First-principles data

Crystal  Symmetry  Functional  Computed band gap [eV]
Ba2ZnGeSi2  Imm2  r2SCAN+rVV10  0.00